DFT results

According to r²SCAN+rVV10, Bi_Cl defect in a free-standing BiOCl monolayer (remark: not checked against measurements) has a formation energy when neutral (from solid Bi and Cl2 gas) of 4.33 eV.

According to HSE06 ΔSCF on r²SCAN+rVV10 geometries, an N atom (bonded to 2 C and Ta; N-C 1.45 to 1.46 Å, N-Ta 1.98 Å) of intact adsorbed Ta(NMe2)5 on Si(100)-(2×1), with one OH and one H on each dimer, and every OH on the same side of the row (coverage 0.85 per nm²) (remark: not checked against measurements) has a core-level N 1s binding-energy shift (relative to N bonded to 2 C and Ta in gaseous Ta(NMe2)5, 1.45, 1.45 and 1.98 Å from its heavy neighbours) of -0.65 eV.

At the vdW-DF2 level, AsH₃ adsorbed on Ru(0001) precovered with 1 ML H in fcc hollows (adsorbed as the whole molecule, 0.99 per square nanometre) (remark: not checked against measurements) shows an energy of adsorption, negative when adsorption is favorable of -0.20 eV.

At the HSE06 (relaxed in HSE06) level, V_O containing one H in amorphous In_1Ga_4Zn_1O_x (averaged over sites) (remark: a learned potential made the glass; not checked against measurements; leaves out levels buried in the valence band, so may be too shallow; some of its traps are shallow in r2SCAN, and may ionise in a larger cell) shows a filled KS defect level referenced to the conduction-band minimum, charge -1 of -1.28 eV.

At the r²SCAN+rVV10 level, the reaction Si-N + NH3 → Si-NH2 + H-N of one molecule with one Si-N bond in hydrogenated amorphous silicon nitride (SiN:H) with 20% H (modelled as Si44N62H26) (at one 1.75 Å bond picked as typical, with the attacked Si bonded to 4 N, and the leaving N to 3 Si at angles of 116° and 125° to the bond, with the molecule beside it, before it reacts) (remark: the glass is a bond-switching model) shows a Bader charge on the attacked Si atom of 3.13 e, a QTAIM charge of the leaving N atom of -2.33 e, a Bader charge of the molecule-derived N of -1.26 e and an atoms-in-molecules (AIM) net charge of the transferred hydrogen of 0.41 e.

According to ωB97X-D3(BJ), gaseous SiF2⁻ (doublet, anion of: silicon difluoride) has a zero-point vibrational energy of 0.103 eV.

According to rev-vdW-DF2, adsorbed C₂H₄ on Si-terminated TaSi₂(10-12) (remark: this method missed its lab check on binding energies) has a Gibbs adsorption energy within the harmonic approximation at 200 °C and 10 Pa of 0.21 eV, a Gibbs adsorption energy within the harmonic approximation at 300 °C and 10 Pa of 0.47 eV and a Gibbs adsorption energy within the harmonic approximation at 400 °C and 10 Pa of 0.73 eV.

At the r²SCAN+rVV10 level, a tetragonal P4mm PbTiO₃(001) ferroelectric capacitor with Pt(001) electrodes under short-circuit boundary conditions (17 cation planes thick, ending in PbO, at -1% biaxial strain, fcc Pt strained to fit the film, abrupt single-domain model, planes counted from the interface that the polarization points away from) (remark: not checked against measurements) shows a cation–anion polar displacement along the film normal in cation plane 1 of 0.50 Å, a cation–anion polar displacement along the film normal in cation plane 2 of 0.37 Å, a cation–anion polar displacement along the film normal in cation plane 3 of 0.51 Å, a cation–anion polar displacement along the film normal in cation plane 4 of 0.38 Å, a cation–anion polar displacement along the film normal in cation plane 5 of 0.51 Å and a cation–anion polar displacement along the film normal in cation plane 6 of 0.38 Å.

At the harmonic transition-state theory on RPBE//rev-vdW-DF2 level, the reaction Al(iPr-amd)I2* → AlI2* + iPr-amd* on Al-terminated θ-CuAl2(001) (iPr-amd: N,N'-diisopropylacetamidinate) (remark: the saddle has no imaginary mode on a rigid slab; the surface itself rearranges; further bonds break past the saddle) shows a log10 of the reverse rate constant in s⁻¹ at 300 °C, per site at unit coverages of -8.1 and a common logarithm of the reaction probability per molecule striking the surface from the gas at 300 °C of -27.0.

According to scalar-relativistic CCSD(T), an isolated pair of neutral Si and Rh atoms (lowest electronic state found, classical scattering by the repulsive part of the potential, by centre-of-mass energy) (remark: not checked against measurements) has a σMT(E = 100 eV) of 3.58 Å², a σMT(E = 300 eV) of 2.25 Å², a σMT(E = 1000 eV) of 1.13 Å² and a σMT(E = 3000 eV) of 0.546 Å².

At the ωB97X-D3(BJ) level, gaseous MoOCl4 (name: tetrachlorooxomolybdenum) shows a net Hirshfeld charge on the Mo atom of 0.82 e, a net Hirshfeld charge on the O atom of -0.21 e and a Hirshfeld charge on each Cl atom of -0.15 e.

According to PBEsol on r²SCAN geometries, an interstitial Mo in organosilicate glass (SiCOH) where methyl groups number one-third of the Si atoms (lowest-energy site per supercell, averaged over supercells) (remark: not checked against measurements; the glass is a bond-switching model) has an E(2+/+) - E_VBM of 2.05 eV and an E(+/0) - E_VBM of 3.01 eV.